Calculated properties

* Si3N4 on the polar faces of GaN, Ga atom (bonded to 3 N at 1.92 to 1.98 Å; 1.8 Å from the defect's centre; 0.8 Å into the GaN from the interface at the Ga face (0001) of GaN) at an N vacancy (charge 0; spin moment 1 μB; 1.4 Å into the GaN from the interface at the Ga face (0001) of GaN) in a stack: PBEsol ΔSCF on HSE06 geometries (remark: atoms' shifts narrowly missed their lab check; one small model of the interface) initial-state part of the Ga 2p shift (relative to the mean line inside the GaN without the defect) 0.38 eV
* fluorinated β-Ga2O3(010), with 2.9 terminal F and 8.7 bridging F per nm², etch step *GaF2 + HCl(g) → *GaF2-Cl + H (on 1 F) (HCl splitting its H-Cl bond), at a site with one Ga that starts bonded to F at 1.75, F at 1.99, O at 1.87, O at 1.87 and O at 2.05 Å, 1.37 nm² cell: r2SCAN+rVV10 (remark: the path only exchanges a proton, and ends with the molecule whole; the surface is metastable, as it has a lower form) Ga-Cl distance at the transition state (a bond that the reaction forms) 2.43 Å, Cl-H distance at the transition state (a bond that the reaction breaks) 1.47 Å, lower bound on the transition state's imaginary frequency 417 cm-1
* phosphorus atom replacing aluminum at the Σ3 [11̄0](112) symmetric tilt grain boundary in NiAl of CsCl type, 1 solute atom per 0.80 nm²: DFT-r2SCAN (remark: not checked against measurements) Rice-Wang change in the work of separation per solute atom (negative if embrittling) (solute at its most stable site on either fracture surface) -1.35 eV, change in the work of separation per area (solute at its most stable site on either fracture surface) -0.27 J/m², free-surface segregation energy from a substitutional site in bulk NiAl (negative if bound) (solute at its most stable site on either fracture surface) -1.74 eV
* amorphous HfO₂ with 6.7 OH per 100 Å² of surface, reaction O-H* + HfCp2Cl2 → O-Hf(C5H5)2Cl* + HCl (HfCp2Cl2 = dichlorobis(cyclopentadienyl)hafnium) at a full inhibitor layer of acetylacetone (enol) (bound by Hacac + OH* → C5H7O2* + H2O; 3.3 per nm²), slab cell with a surface area of 1.19 nm²: HSE06-D3(BJ)//r2SCAN+rVV10 (remark: not checked against measurements; from a constrained structure, not a true saddle; one patch of a glass that a learned potential made) transition-state energy (relative to the separated reactants) 2.87 eV, activation barrier (from the adsorbed state) 3.68 eV, shift of the transition-state energy by the inhibitor (inhibited less uninhibited surface, each at its best site) 3.68 eV
* alpha-quartz silicon dioxide, Siᵢ, total magnetic moment 0 μB for q = +2 and 1 μB for q = +1, metastable configuration at q = +2: DFT-r2SCAN (remark: such energies were too low in their lab check) vertical emission energy if radiative (electron capture at charge +2) 1.42 eV, vertical photoionization energy (electron release from charge +1) 6.11 eV, vertical emission energy if radiative (hole capture at charge +1) 0.50 eV, vertical photoionization energy (hole release from charge +2) 5.18 eV
* gaseous TiF2(NH2), name: amidodifluorotitanium: ωB97M-V without VV10//ωB97X-D3(BJ) (remark: not checked against measurements) mean static electronic polarizability 6.51 Å³
* Ti on the Al site at the 180° domain boundary on the (213̄0) plane in wurtzite AlN, IDB*, kink density 1 per 2.5 cells, wall displacement via kink migration, charge +1, wall coverage one defect per 82 Å²: LDA on r2SCAN+rVV10 geometries (remark: not checked against measurements; uncorrected for its images' field, which can attract the wall) barrier for the wall to step through the defect (easier direction) 0.754 eV, barrier for the wall to step through the defect (harder direction) 0.755 eV, highest overall climb for the wall to pass the defect (easier direction) 1.074 eV, highest overall climb for the wall to pass the defect (harder direction) 1.109 eV
* Al(C₂H₅)₃F on Al/Ir-terminated IrAl(110): rev-vdW-DF2 (remark: a bond is so stretched that an adsorbate may be little more than its pieces) longest C-C bond length within the adsorbate 1.54 Å, longest Al-C bond length within the adsorbate 2.41 Å, Al-F bond length within the adsorbate 1.86 Å
* adsorbed CH₃CH₂CH₂CH₃ on W(110): r2SCAN+rVV10//rev-vdW-DF2 (remark: the same calculation in rev-vdW-DF2 missed its lab check) adsorption energy (negative if bound) -0.60 eV, formation energy (against CH4(g) and H2(g)) 1.62 eV
* ScOs₂ (P6₃/mmc, hexagonal), J ⟂ [0001] within the (112̄0) surface plane, single crystal, Fuchs-Sondheimer-type diffuse surfaces with p = 0: r2SCAN + a Boltzmann size-effect model (remark: not checked against measurements; its bulk resistivity comes from a calculation that missed its lab check; the mean free path is too short for Boltzmann transport to be reliable) square-wire resistivity at 295 K (5 nm wide) 137 μΩ cm, square-wire resistivity at 295 K (10 nm wide) 120 μΩ cm, square-wire resistivity at 295 K (20 nm wide) 112 μΩ cm
* the reaction CH2OH* → CH2* + OH* on Si-terminated PtSi(011) (axes b < a < c): harmonic transition-state theory on r2SCAN+rVV10//rev-vdW-DF2 (remark: the same calculation in rev-vdW-DF2 missed its lab check on barriers) log10 of the forward rate constant in s⁻¹ (200 °C) 6.4, log10 of the forward rate constant in s⁻¹ (300 °C) 7.4, log10 of the forward rate constant in s⁻¹ (400 °C) 8.1, log10 of the backward rate constant in s⁻¹ (300 °C, per site at unit coverages) -4.0
* Ta₃Be₂ (P4/mbm, tetragonal), J ∥ [010] on (101), single crystal, Fuchs-Sondheimer-type diffuse surfaces with p = 0: r2SCAN + a Boltzmann size-effect model (remark: not checked against measurements; its bulk resistivity comes from a calculation that missed its lab check; the phonons aren't converged) thin-film resistivity at 295 K (5 nm thick) 52.0 μΩ cm, thin-film resistivity at 295 K (10 nm thick) 44.8 μΩ cm, thin-film resistivity at 295 K (20 nm thick) 41.4 μΩ cm